DFT results

LuSeO3Cl (Pnma, #62), (010) slab, 3.4 Å film; hybrid DFT (HSE06); surface energy σ: 0.4 J/m^2
ZrFeNiSi2 (I-4m2, #119); DFT (PBEsol); K_0: 194 GPa
Bi2Se3O10 (C2/c, #15), Cd(Bi) center, 1 in 4; DFT (PBEsol); ΔE_sub: 2.1 eV
C₃N₆Y₂ (C2/m), manganese incorporated on the yttrium sublattice, with 25% manganese; mBJ; theoretical gap between the highest occupied and lowest unoccupied levels: 0.647 eV
HfSSe (C2/m, #12), two-dimensional structure, 1 layer; DFT (LDA); ionization energy: 6.0 eV
CeCr4Mn3O12 (Im-3), neutral Cr-on-Mn antisite, 40-atom cell; DFT (r2SCAN) (remark: not the ground state); density of states within about 0.4 eV of the Fermi energy: 0.169 states/eV per atom; spin polarization around the Fermi energy: 97.68 %; net magnetic moment of the simulation cell (spin only): 49 μ_B; maximum local spin moment: 3.863 μ_B
Ca2NiCuSn4 (Amm2); r2SCAN+rVV10 (remark: doubtful: it includes the strain energy of another functional's geometry); E_form: -0.5 eV atom⁻¹
Pt6AuCu5 (Immm), neutral Pt-on-Cu antisite (site 2 of 3), 36-atom cell; r2SCAN+SOC; density of states within about 0.4 eV of the Fermi energy: 0.900 states/eV per atom